Computed values

Formula, Space group, Case, Functional, Remark, Magnetic moment [μB per atom], measured
titanium ruthenium iron oxide Ti2RuFeO6, Cm, -, PBEsol, -, 0.41, -
Gd3Pt2AuIn3 intermetallic, P-62m, -, r2SCAN, -, 2.41, -
yttrium manganese chromium silicide Y2Mn3CrSi4, P-4m2, -, PBEsol, -, 0.59, -
lanthanum rhodium nickel arsenide La2Rh4NiAs3, P-4m2, -, HSE06, -, 0.08, -
MnNi3Co intermetallic, I4mm, -, r2SCAN, -, 1.57, -
Br2Cl4K2Mn, I4/mmm, +1.2% uniaxial strain along [001], r2SCAN, -, 0.33, -
LaMnIn5 intermetallic, P4/mmm, +0.5% biaxial strain in the (100) plane, PBEsol, -, 0.38, -
Al4Ru2CoCu, Amm2, -, r2SCAN, -, 0.04, -
Ru2Mn intermetallic, P-3m1, -, TM, not the ground state, 1.00, -
perovskite-type CMn4, -, +3.6% uniaxial strain along [001], PBEsol, doubtful, 0.00, -
ruthenium cobalt silicide RuCoSi, P4/nmm, +3% biaxial strain in the (001) plane, r²SCAN-L, -, 0.39, -
Ba2FeTaO6, P4/mmm, "+1.6% biaxial strain in the (001) plane, other dimensions held", GAM, not the ground state, 0.47, -
SSiU, P4/nmm, +2.4% biaxial strain in the (001) plane, LDA (VWN), -, 0.54, -
Ag2GeMnS4, I-4, spins parallel, r2SCAN, -, 0.62, -
Fe2Pd3Ni3 intermetallic, Pmmm, "-3% biaxial strain in the (001) plane, other dimensions held", HISS, -, 1.25, -
magnesium cobalt copper oxide Mg2CoCu3O6, Pm, spins up-up-down, r2SCAN, -, 0.11, -
S2Se4Ti2V, P3m1, -, sX-LDA, -, 0.11, -
strontium uranium copper sulfide Sr2UCu2S5, C2/m, -, HSE06, -, 0.20, -
L10-ordered GaMn, -, +3% uniaxial strain along [110], LDA, not the ground state, 0.00, -
MgFe2O4, Fd-3m, -, MGGAC, not the ground state, 1.43, "saturation moment per atom = 0.157 μB (spinel, 0 K)"
CMn2, C2/m, spins up-up-down-down, PBEsol, -, 0.00, -
Mo2Se2Te4V, P3m1, -, PBEsol, -, 0.11, -
Sc10CoRu intermetallic, P-1, -, PBEsol, -, 0.02, -
sodium titanium chloride NaTi2Cl6, P-31m, -, PBEsol, doubtful: it relaxed to a cell whose proportions differ from the given one's by over 8%, 0.33, -
Co2NiAg3 intermetallic, P3m1, +2% biaxial strain in the (0001) plane, PBEsol, -, 0.69, -
RbCaVI2Cl4, C2, spins ferromagnetic, r2SCAN, -, 0.22, -
MnSe, P-3m1, -2% biaxial strain in the (0001) plane, HSE06, -, 0.00, -
cobalt indium sulfide CoIn2S4, I-4, -, HSE06, -, 0.43, -
AlB2-type B2Cr, P6/mmm, -, PBEsol+SOC, -, 0.19, -
MnPt10 intermetallic, C2/m, -, PBEsol, -, 0.39, -
UGa2, P6/mmm, -, LDA, doubtful: the cell's symmetry or starting geometry may have kept it from a lower structure, 0.55, "saturation moment per atom = 0.903 μB (hexagonal, single crystal, 4.2 K, easy direction)"
CrO4P, Cmcm, at 15 GPa, PBEsol, -, 0.50, -